We ran r2SCAN+rVV10 on AuSn4Sb2 (space group #12) and found that its electrons per atom (filled shells, Sb 5s) is 1.6, its band centre from the Fermi level (filled shells, Sb 5s) is -9.54 eV, its electrons per atom (filled shells, Sb 5p) is 3.3 and its band centre from the Fermi level (filled shells, Sb 5p) is -3.22 eV.
When La2CuZnO6 (space group #148) is calculated with r2SCAN, the electrons per atom (filled shells, La 5d) is 1.1, the band centre from the Fermi level (filled shells, La 5d) is -3.12 eV, the electrons per atom (filled shells, La 4f) is 0.2, the band centre from the Fermi level (filled shells, La 4f) is -2.30 eV, the electrons per atom (filled shells, Cu 3d) is 8.9 and the band centre from the Fermi level (filled shells, Cu 3d) is -4.19 eV.
When MgIr3(SO4)6 (space group #146) is calculated with r2SCAN, the electrons per atom (filled shells, Ir 5d) is 6.9, the band centre from the Fermi level (filled shells, Ir 5d) is -2.48 eV, the electrons per atom (filled shells, S 3p) is 1.2, the band centre from the Fermi level (filled shells, S 3p) is -7.95 eV, the electrons per atom (filled shells, O 2p) is 4.9 and the band centre from the Fermi level (filled shells, O 2p) is -4.80 eV.
When KY(SeO3)2 (space group Pnma) is calculated with r2SCAN, the electrons per atom (filled shells, K 3p) is 6.0, the band centre from the valence band top (filled shells, K 3p) is -11.47 eV, the electrons per atom (filled shells, Y 4d) is 1.2, the band centre from the valence band top (filled shells, Y 4d) is -3.26 eV, the electrons per atom (filled shells, Se 4p) is 2.1 and the band centre from the valence band top (filled shells, Se 4p) is -4.76 eV.
We ran r2SCAN+rVV10 on C5H18Cl3N5O3RuS (space group #4) and found that its electrons per atom (filled shells, Ru 4d) is 6.9, its band centre from the valence band top (filled shells, Ru 4d) is -1.64 eV, its electrons per atom (filled shells, C 2p) is 2.6, its band centre from the valence band top (filled shells, C 2p) is -5.73 eV, its electrons per atom (filled shells, O 2p) is 4.8 and its band centre from the valence band top (filled shells, O 2p) is -4.56 eV.
We ran r2SCAN on SrCoGe2 (space group #166) and found that its electrons per atom (filled shells, Co 3d) is 8.0, its band centre from the Fermi level (filled shells, Co 3d) is -1.73 eV, its electrons per atom (filled shells, Ge 4s) is 1.5, its band centre from the Fermi level (filled shells, Ge 4s) is -8.69 eV, its electrons per atom (filled shells, Ge 4p) is 3.1 and its band centre from the Fermi level (filled shells, Ge 4p) is -3.13 eV.
We ran r2SCAN on La3Pd6Ag2 (space group Im-3m) and found that its electrons per atom (filled shells, La 5d) is 2.1, its band centre from the Fermi level (filled shells, La 5d) is -2.46 eV, its electrons per atom (filled shells, La 4f) is 0.2, its band centre from the Fermi level (filled shells, La 4f) is -2.65 eV, its electrons per atom (filled shells, Pd 4d) is 9.3 and its band centre from the Fermi level (filled shells, Pd 4d) is -2.92 eV.
When arsenic(III) selenide (As2Se3) (space group #163) is calculated with r2SCAN+rVV10, the electrons per atom (filled shells, As 4s) is 1.9, the band centre from the Fermi level (filled shells, As 4s) is -10.76 eV, the electrons per atom (filled shells, As 4p) is 2.7, the electrons per atom (filled shells, Se 4p) is 4.3 and the band centre from the Fermi level (filled shells, Se 4p) is -3.20 eV.
We ran r2SCAN+rVV10 on La4C2S (space group #166) and found that its electrons per atom (filled shells, La 5d) is 1.9, its electrons per atom (filled shells, La 4f) is 0.2, its band centre from the Fermi level (filled shells, La 4f) is -1.93 eV, its electrons per atom (filled shells, C 2p) is 3.2, its band centre from the Fermi level (filled shells, C 2p) is -1.58 eV and its electrons per atom (filled shells, S 3p) is 4.6.
We ran r2SCAN on CuCrTiSe4 (space group #74) and found that its electrons per atom (filled shells, Se 4p) is 4.7 and its band centre from the Fermi level (filled shells, Se 4p) is -3.48 eV.
We ran r2SCAN on HfTi2 (space group Cmcm) and found that its electrons per atom (filled shells, Hf 5d) is 3.2, its band centre from the Fermi level (filled shells, Hf 5d) is -1.75 eV, its electrons per atom (filled shells, Ti 3d) is 2.9 and its band centre from the Fermi level (filled shells, Ti 3d) is -1.39 eV.
We ran r2SCAN+rVV10 on Cs4CeAc3S8 (space group #166) and found that its electrons per atom (filled shells, Ac 5f) is 0.4, its band centre from the valence band top (filled shells, Ac 5f) is -2.64 eV, its electrons per atom (filled shells, S 3p) is 4.9 and its band centre from the valence band top (filled shells, S 3p) is -2.72 eV.
When ZrAu6In (space group #12) is calculated with r2SCAN, the electrons per atom (filled shells, In 5p) is 2.5 and the band centre from the Fermi level (filled shells, In 5p) is -4.14 eV.
We ran r2SCAN on NaCrP2S6 (space group #14) and found that its electrons per atom (filled shells, Cr 3d) is 4.7, its band centre from the valence band top (filled shells, Cr 3d) is -1.91 eV, its electrons per atom (filled shells, P 3p) is 2.9, its electrons per atom (filled shells, S 3p) is 4.6 and its band centre from the valence band top (filled shells, S 3p) is -2.32 eV.
We ran r2SCAN on Nb3C2As (space group P63/mmc) and found that its electrons per atom (filled shells, Nb 4d) is 4.1, its electrons per atom (filled shells, C 2p) is 3.2, its band centre from the Fermi level (filled shells, C 2p) is -4.78 eV, its electrons per atom (filled shells, As 4s) is 1.5, its band centre from the Fermi level (filled shells, As 4s) is -12.00 eV and its electrons per atom (filled shells, As 4p) is 3.5.
When Sr2MgAu4Al3 (space group #115) is calculated with r2SCAN, the electrons per atom (filled shells, Au 5d) is 9.7, the band centre from the Fermi level (filled shells, Au 5d) is -5.23 eV, the electrons per atom (filled shells, Al 3p) is 2.7 and the band centre from the Fermi level (filled shells, Al 3p) is -2.82 eV.